Calculated properties

r²SCAN+rVV10 on rescaled PBEsol geometries gives a kink on the close-packed B-type step (triangular microfacet) on the (111) surface of Cu in No. 225 (non-reconstructed (17 19 9) vicinal model, 11.4 Å between kinks, 7.3 Å terraces) (remark: this method missed its lab check; not converged with the slab's thickness or the k-mesh) an E_kink of 148 meV, an average thermal kink spacing estimated at 25 °C for non-interacting kinks of 40 nm, an average thermal kink spacing estimated at 200 °C for non-interacting kinks of 5.0 nm and an average thermal kink spacing estimated at 400 °C for non-interacting kinks of 1.9 nm.

RPBE on rescaled PBEsol geometries predicts that a kink in the A-type step on the (111) surface of Pt in No. 225 (derived from the unreconstructed high-index (15 13 23) face with one kink every 12.5 Å and 9.1 Å wide terraces) (remark: the same calculation in r2SCAN+rVV10 missed its lab check; not converged with the slab's thickness or the k-mesh) has an E_kink of 145 meV, an average thermal kink spacing estimated at 25 °C for non-interacting kinks of 39 nm, an average thermal kink spacing estimated at 200 °C for non-interacting kinks of 5.1 nm and an average thermal kink spacing estimated at 400 °C for non-interacting kinks of 2.0 nm.